Calculations on half-Heusler MgCuSn (at the r2SCAN equilibrium geometry) with r2SCAN+SOC yield a resistivity–mean free path product, constant-λ approximation of 10.9 ×10⁻¹⁶ Ω m².

With rev-vdW-DF2, we obtain for Mo(CO)6 adsorbed on Mo(321) (remark: some starts fell apart, so it may be short-lived) a ΔE_ZPE upon adsorption of -0.15 eV, a net Bader charge of the adsorbate of -3.88 e, a work function shift on adsorption at 1 adsorbate per 1.67 nm² of 0.47 eV and an ω_max of the adsorbate (harmonic) of 2020 cm^-1.

Calculations on the reaction H(g) → H(surface) on H/Cu(100) with 15.8 H atoms nm⁻² adsorbed on the originally clean surface (1.01 nm² surface cell) with rev-vdW-DF2//r2SCAN+rVV10 (remark: r2SCAN+rVV10 missed its lab check; a rebuilt layer, which a real surface needn't reach) yield a cumulative average reaction energy up to this coverage, starting from zero of -2.48 eV.

With LAK on r2SCAN geometries, we obtain for an O atom (neighbours Ga at 1.81 Å (which has 3 O), Zn at 1.96 Å (4 O), In at 2.20 Å (5 O); 1.99 Å from the defect) at an O vacancy (charge +1; the missing O was bonded to 3 Ga; nearest metals Ga at 1.8 Å, Ga at 2.0 Å, Ga at 2.4 Å, Ga at 2.8 Å and Zn at 3.4 Å) in amorphous InGaZnO4 (cooled at 3 K/ps) (remark: not checked against measurements; a learned potential made the glass; this form is never the stable one in HSE06) an A_iso(¹⁷O) of -32.9 MHz, a ¹⁷O HFC tensor principal value of least magnitude of -18.0 MHz, an intermediate-magnitude principal component of the oxygen-17 hyperfine interaction of -18.7 MHz and a ¹⁷O hyperfine principal value (largest in magnitude) of -62.0 MHz.

With HSE, we obtain for Ir on In's site in zinc-blende InP (space group F-43m) (net spin 1 μB at charge +1 and 2 μB at charge 0) (remark: the spin is unsure) a mass-weighted structural difference ΔQ = (Σ mi ΔR_i²)^½ between charge states +1 and 0 of 2.62 amu^½ Å and a maximum atomic displacement between charge states +1 and 0 of 0.12 Å.

Calculations on Pt4 cluster adsorbed on monolayer MoS₂ (no reaction with the surface) with HSE06+D3(BJ)//r2SCAN+rVV10 (remark: the same calculation in r2SCAN+rVV10 missed its lab check) yield an energy of the heaped or upright form less the flat-lying form of -1.37 eV.

Calculations on the etch step (*Si)2(*SiCl)Si• + COF2(g) → (*Si)2(*SiCl)SiF + COF(g) (the dangling bond taking F from COF2) on Si(100)(2×1) with two Cl atoms per dimer (one on each Si) (1.18 nm² surface cell) with HSE06-D3(BJ)//r2SCAN+rVV10 (remark: this method missed its lab check on barriers; semilocal DFT tends to lower or remove radicals' barriers) yield an ETS (relative to separated reactants) of 1.21 eV and a reverse activation energy relative to the adsorbed products of 1.65 eV.

Calculations on CHCHCHCHC* → CHCHCH* + CHC* on Si-terminated PtSi(011) (b < a < c) with optB88-vdW//rev-vdW-DF2 (remark: not checked against measurements; the surface itself rearranges) yield a reaction energy for separately adsorbed reactants and products of 0.43 eV.

Calculations on a surface Si atom (bonded to 3 N, and to N of the adsorbate; 0.2 Å below the adsorbate-free surface's top heavy atom) beside intact adsorbed HNMe2 on beta-Si₃N₄ (0001) (clean surface) (0.67 nm⁻² coverage) with r2SCAN+rVV10 (remark: the surface is metastable, as it has a lower form) yield a Si-N bond length (min) of 1.62 Å, a maximum Si–N bond length of 1.80 Å and a silicon–nitrogen bond distance to the adsorbate of 1.88 Å.

With r²SCAN, we obtain for O trapped at a vacancy in Ru (space group P63/mmc) (vacancies in equilibrium, under 1 bar each of H2O and H2, if no compound forms) (remark: not checked against measurements) a log₁₀ ceq (dissolved O atoms per host atom, T = 100 °C) of -52.0, a log₁₀ ceq (dissolved O atoms per host atom, T = 400 °C) of -29.6 and a log₁₀ ceq (dissolved O atoms per host atom, T = 800 °C) of -19.1.

Calculations on SiHCl3 adsorbed on bare monoclinic ZrO2(-111) (coverage 0.75 per nm², intact) with r2SCAN+rVV10 (remark: at best metastable, as a reacted form is lower in r2SCAN+rVV10) yield a d_min(Cl_ads-Zr_surf) of 2.71 Å, a d_min(H_ads-Zr_surf) of 2.10 Å, a d_min(Si_ads-O_surf) of 1.70 Å, a largest change in Si-Cl bond length on adsorption of 0.174 Å and a largest change in Si-H bond length on adsorption of 0.069 Å.

With HSE, we obtain for a Ge vacancy near the pseudomorphic Si₀.₅Ge₀.₅/Si(001) interface (distance into Si₀.₅Ge₀.₅ from interface 1: 3.5 Å, first coordination shell of 2 Ge and 2 Si) (remark: one site in one model; a nearby site is lower; a lower state of another sort isn't counted; this method missed its lab check) a thermodynamic charge transition level ε(0/-1) referenced to the Si₀.₅Ge₀.₅ valence band maximum of 0.31 eV, an EC − Et (0/-1, Si₀.₅Ge₀.₅) of 0.42 eV, a thermodynamic transition level ε(0/-1) relative to the Si valence band maximum of 0.83 eV and an energy from the 0/-1 defect level up to the conduction band minimum of silicon of 0.30 eV.

Calculations on a substrate-free HfO₂ film with a thickness of 2 cation layers, cut parallel to the (001) plane of the polar Pca21 crystal (polar c axis, in-plane lattice parameters relaxed, as-cut surface areas, clean surfaces, faces labeled by the as-cut polarization) with r2SCAN+rVV10 (remark: this method missed its lab check; the film left that phase as it relaxed, and what it became depends on the search) yield a cation interlayer relaxation Δd_1,2 vs. bulk (counted from the P+ surface) of -5.2 %.

With r2SCAN on r2SCAN+rVV10 geometries, we obtain for a Cl atom (bonded to Nb; Cl-Nb 2.26 Å) of intact adsorbed NbCl5 on α-cristobalite SiO₂(101) surface with 4.9 single silanol groups per nm² (0.61 nm⁻² coverage) a ground-state QTAIM charge of Cl of -0.43 e, a final-state Bader charge of Cl, including the core-hole charge of 0.13 e and a Bader electrons gained by the adsorbate upon core-hole creation (overestimates the charge transfer) of 0.11.

With r2SCAN+SOC, we obtain for B2 ScAg (remark: not checked against measurements) an electron-phonon coupling strength λ of 0.395, a transport electron-phonon coupling constant λtr of 0.506 and an Allen-Dynes logarithmic average phonon frequency of 10.1 meV.

Calculations on carbon outdiffusion at the silicon-terminated (111) surface of C54 TiSi₂ (axes a < b < c, 1.5 C atoms/nm², from its most stable site up to 2.15 Å deep to that on the surface) with RPBE on rescaled rev-vdW-DF2 geometries (remark: not checked against measurements; the clean surface is partly reconstructed; a host atom moved far off its site) yield an overall activation energy (no ZPE) of 0.60 eV.